Computed values

Q: What does the study of adsorption in HSE06+D4 (starting from r²SCAN's structures) give for an AgCd₂GaS₄(110) slab [#31]?
A: The ΔE_ads(CO) at the HSE06-D4 level is -0.40 eV.